DFT results

crystal & symmetry & case & method & remark & result \\
\hline
HfO$_{2}$(-111) (monoclinic, hydroxylated, 2.3 terminal OH nm⁻² + 2.3 bridging OH nm⁻²) & - & N atom (bonded to H and 2 C, and to Hf of the surface; donating an H bond to O) of intact adsorbed HNEtMe, surface coverage 0.76 nm⁻² & r²SCAN+rVV10 & - & internuclear distance of the nitrogen-hydrogen bond 1.03 Å; shortest N–C bond length 1.47 Å; longest N–C bond length 1.48 Å; adsorbate–surface N–Hf bond length 2.44 Å; hydrogen-bond distance from the donated H to the O acceptor 1.86 Å; perpendicular height above the outermost heavy atom of the adsorbate-free substrate 0.6 Å \\
bare Al(111) & - & ordered monolayer of the alcohol C12H26O (R-OH → RO* + ½ H2, R = dodecyl), 3.63 molecules per nm², 1 per cell & rev-vdW-DF2 & - & number of tail bonds in the gauche conformation 0 per cell; mean molecule–substrate bond count 2 per molecule; average length of the bonds between the molecule's oxygen and surface aluminum 1.95 Å \\
gas-phase abstraction Rh(EtCp)(CO)2 + H → Rh(cyclo[C(CH2CH2)CHCHCHCH])(CO)2 + H2 & - & - & transition-state theory with Eckart tunneling on PW6B95-D3(BJ)//ωB97X-D3(BJ) & not checked against measurements & log10 of the high-pressure-limit rate constant (cm³ molecule⁻¹ s⁻¹) at 100 °C -15.2; log10 of the high-pressure-limit rate constant (cm³ molecule⁻¹ s⁻¹) at 200 °C -14.3; log10 of the high-pressure-limit rate constant (cm³ molecule⁻¹ s⁻¹) at 300 °C -13.7; log10 of the high-pressure-limit rate constant (cm³ molecule⁻¹ s⁻¹) at 400 °C -13.2 \\
vapor-phase ligand metathesis of GaHF$_{2}$ with SiH$_{4}$ giving GaH$_{2}$F and SiH$_{3}$F & - & - & ωB97X-D3(BJ) & - & ΔS of reaction at 1 bar and 298 K 9.3 J/(mol K); reaction zero-point energy change ΔE$_{ZPE}$ 0.9 kJ/mol \\
bare Mo(110) & - & C atom (bonded to 3 H and C; C-C 1.51 Å) of intact adsorbed Ru(EtCp)2, coverage 0.89 per nm² & r²SCAN on r²SCAN+rVV10 geometries & partly dissociated, with a bond stretched by over 18% & initial-state Bader charge of C (no core hole) 0.01 e; Bader charge on core-ionised C, counting the hole's positive charge -1.10 e; increase in the adsorbate's Bader electron population with the core hole (an overestimate of the charge transfer) 0.62 \\
bare (0001) β-Si$_{3}$N$_{4}$ & - & surface Si atom (bonded to 4 N; 0.5 Å below the adsorbate-free surface's top heavy atom) beside reacted CHF3 (split into CHF (on N) and 2 × F (on Si)), surface coverage 0.67 nm⁻² & r²SCAN ΔSCF on r²SCAN+rVV10 geometries & its lab check passed, but had no case like this; the surface is metastable, as it has a lower form; other products may be lower & ΔBE_initial(Si 2p3/2) vs. substrate peak 2.01 eV \\
Ni(111) (clean) & - & band of the Ni-O stretch of O bonded to Mo and Ni (2 modes per cell) at the reacting site after the step MoO2Cl2 → MoO2Cl* + Cl*, computational cell 0.8 nm² in area & r²SCAN+rVV10 & the product may have lower forms & average length of the stretching bonds 1.973 Å; longitudinal interatomic force constant (Cartesian IFC) of the bond 3.9 eV/Å² \\
reaction Rh(Cp)* → Rh(cyclo[CCHCHCHCH])* + H* on Al/Rh-terminated RhAl(110) precovered with 3.0 Cl per nm² & - & slab area 1.01 × 10⁻¹⁴ cm² per cell & rev-vdW-DF2 & this method missed its lab check on clean surfaces' barriers & forward barrier E$_{a}$,fwd, referenced to the adsorbed reactant 1.37 eV; E$_{a}$,rev (from separately adsorbed products) 1.02 eV \\
bixbyite In2O3 & Ia-3 & Ga on In's site next to N on O's site, charge +3, C1 symmetry, local vibrational mode: the only one, mainly a stretch of O-N & RPBE at r²SCAN's lattice & its lab check passed, but had no case like this & harmonic vibrational frequency 1371 cm-1 \\
low quartz (silica) & - & C atom occupying an O lattice site neighboring a K interstitial defect, charge +1, spin 1, about C1 symmetry, nucleus: Si with 3 O at 1.61 to 1.63 Å and 1 C at 1.82 Å, 1.82 Å from the atom with the most spin & DD-PBE0 on HSE06 geometries & the isotropic part lacks core polarization & ²⁹Si isotropic hf coupling (A$_{xx}$ + A$_{yy}$ + A$_{zz}$)/3 36.7 MHz; anisotropic ²⁹Si hyperfine constant b (A∥ = a + 2b) 1.77 MHz \\
O adatom on Hf/N-terminated HfN(100) & - & - & r²SCAN+rVV10//rev-vdW-DF2 & the same calculation in rev-vdW-DF2 missed its lab check & ΔE$_{f}$ [H$_{2}$O(g)/H$_{2}$(g) reference] -1.44 eV \\
non-crystalline In–Ga–Zn oxide with [In]:[Ga]:[Zn] = 1:2:1 & - & O atom (bonded to 1 In, 1 Ga and 2 Zn; 3.31 Å from the defect) at interstitial H (charge -1; as a hydroxyl; nearest metals Ga at 2.5 Å, In at 2.7 Å, In at 3.0 Å, Ga at 3.1 Å and Zn at 3.1 Å) & r²SCAN & not checked against measurements; a learned potential made the glass; it may ionize in a larger cell; metals trap two of the electrons, and in HSE06 such forms are almost never as stable as charge +1; without the cell's charged background, about 0.2 eV higher per unit of positive charge; with the core hole its sign may differ & initial-state contribution to the O 1s binding energy shift from the average over O atoms in the defect-free film 0.14 eV; change in the atom's initial-state O 1s binding energy on introducing the defect -0.05 eV \\
α-Al2O3 & R-3c & Tc on Al's site, charge -1, spin 1/2, about C3 symmetry, nucleus: Al with 6 O at 1.81 to 1.99 Å, 3.52 Å from the atom with the most spin, mean of 3 alike & r²SCAN on HSE06 geometries & - & quadrupole coupling constant C$_{Q}$(²⁷Al) -4.33 MHz; net unpaired spin inside the atomic Voronoi polyhedron 0.000 electrons \\
V_O + N near the interface of a-Hf$_{0.5}$Zr$_{0.5}$O$_{2}$ on a-SiO$_{2}$ & - & 1.2 Å from interface 1 on the amorphous Hf$_{0.5}$Zr$_{0.5}$O$_{2}$ side & r²SCAN & one site in one model; a nearby site is lower; a lower state of another sort isn't counted; a lower structure may be missing; the passivant doesn't stay bonded at the defect; includes a wider rearrangement of the stack; an unsure charge correction; not checked against measurements & N binding energy with E$_{F}$ at the valence band edge of a-Hf$_{0.5}$Zr$_{0.5}$O$_{2}$ (free-atom reference, positive = bound) 7.08 eV \\
hexagonal gallium nitride & - & Re atom occupying a Ga lattice site, charge +2, spin 1, about C3v symmetry, nucleus: Ga with 4 N at 1.92 to 2.02 Å, 3.25 Å from the atom with the most spin, mean of 6 alike & PBEsol on HSE06 geometries & - & ⁶⁹Ga quadrupole coupling constant 27.5 MHz; net unpaired spin inside the atomic Voronoi polyhedron 0.017 electrons \\
Ge(100)-(2×1) slab with one OH at the same end of every dimer in a row and one H at the opposite end & - & Cl atom (in Cl5Si2; bonded to Si; one of 5 alike) of the adsorbed product of the step O-H* + Si2Cl6 → O-Si(SiCl3)Cl2* + HCl (SiCl3 = trichlorosilyl), surface coverage 0.78 nm⁻² & HSE06 ΔSCF on r²SCAN+rVV10 geometries & its lab check passed, but had no case like this; the product may have lower forms & Cl 2p3/2 binding energy (referenced to the vacuum level of the adsorbate-free surface, calibrated to one measured line) 205.32 eV \\
ZrSiO4 & I41/amd & La on Zr's site next to Y on Zr's site, charge 0, spin 1, about C1 symmetry, nucleus: O with 1 Si at 1.65 Å and 2 Zr at 2.18 to 2.30 Å, 2.27 Å from the atom with the most spin & DD-PBE0 on HSE06 geometries & the defect's images may have set the spin's place & isotropic ¹⁷O HFCC -25.5 MHz; A$_{dip}$(¹⁷O) (A∥ = A$_{iso}$ + 2A_dip) -25.4 MHz; ¹⁷O quadrupolar coupling constant C$_{Q}$ 3.69 MHz; net unpaired spin inside the atomic Voronoi polyhedron 0.303 electrons \\
amorphous In-Ga-Zn oxide (In:Ga:Zn = 3:2:1) & - & O atom (neighbours Ga at 1.83 Å (which has 4 O), In at 2.06 Å (5 O), In at 2.25 Å (6 O); H at 2.07 Å; 2.07 Å from the defect) at an O vacancy holding one H (charge -1; as H on metal; the missing O was bonded to 2 In and 2 Ga; nearest metals Ga at 1.6 Å, Ga at 1.7 Å, In at 2.5 Å, In at 2.9 Å and In at 3.5 Å) & r²SCAN ΔSCF & not checked against measurements; a learned potential made the glass; metals trap two of the electrons, and in HSE06 such forms are almost never as stable as charge +1; includes a lasting rearrangement of the glass; without the cell's charged background, about 0.2 eV higher per unit of positive charge & O 1s XPS binding energy shift vs. the mean over O atoms in the defect-free film 0.05 eV \\
monoclinic ZrO2 & P21/c & Ag on Zr's site, net spin 0 μB at charge -1 and 1 μB at charge -2 & r²SCAN & the host also self-traps holes; such barriers missed their lab check, and real ones can be far lower & E$_{b}$,p (classical, CC diagram, q = -2 before capture) 0.12 eV; nonradiative hole capture barrier in the Marcus approximation, charge state -2 before capture 0.07 eV \\
CH3CH2CH2 adsorbed on Rh(100) & - & - & rev-vdW-DF2 & - & q$_{Bader}$(ads) -0.11 e; adsorption-induced work function change at a coverage of one adsorbate per 1.16 nm² -0.52 eV; highest harmonic wavenumber of the adsorbate 3015 cm-1 \\
amorphous SiOCN with 11 at.% H (Si$_{40}$O$_{40}$N$_{18}$C$_{10}$H$_{14}$ model) & - & reaction Si-O + CH3OH → Si-OCH3 + H-O of one molecule with one Si-O bond, at the TS for a typical Si–O bond with length 1.6 Å and Si–O–Si angle 120°, attacked Si having 3 O and 1 C neighbors, leaving O having 2 Si & r²SCAN+rVV10 & the glass is a bond-switching model; the attacked bond doesn't fully break; a higher saddle may lie on the way & internuclear distance r between the attacked silicon and the leaving oxygen 1.78 Å; distance between the attacked Si and the O of the molecule 1.85 Å; r(O_mol···H_transferred) 1.55 Å; interatomic distance between the departing O and the migrating H 1.02 Å \\
4H-silicon carbide & #186 & vanadium atom occupying a Si lattice site neighboring a F interstitial defect, 4H polytype, charge -1, spin 1/2, on the hexagonal site of Si, about Cs symmetry, nucleus: V with 1 F at 1.89 Å and 4 C at 1.99 to 2.03 Å, part of the defect and with the most spin & r²SCAN on HSE06 geometries & not checked against measurements; the sign means little, as η is near 1 & ⁵¹V quadrupolar coupling constant -9.92 MHz \\
(2×1)-reconstructed Si$_{0.5}$Ge$_{0.5}$(100) surface with every dimer atom capped by a single Cl & - & one impact of a neutral 15 eV Ar atom, along the surface normal, aimed 0.1 Å off the outermost atom (Cl), line of flight 0.10 Å from Cl located 2.0 Å above the top and 0.75 Å from Ge at the top, substrate at 0 K & r²SCAN molecular dynamics & not checked against measurements; one trajectory, not a mean & kinetic energy retained by the reflected argon 1.35 eV; ratio of outgoing to incoming kinetic energy for scattered argon 9.0 %; polar exit angle θ$_{f}$ of scattered Ar, measured from the normal 22 deg; lab-frame scattering angle of reflected Ar w.r.t. its incident direction 158 deg \\
zircon-type hafnium silicate & - & Y atom occupying a Hf lattice site, net spin moment: 1 μB for charge 0, 0 μB for charge -1 & HISS & - & offset ΔQ of the potential energy curve minima for charge states 0 and -1 3.70 amu^½ Å; ΔR$_{max}$ between charge states 0 and -1 0.37 Å \\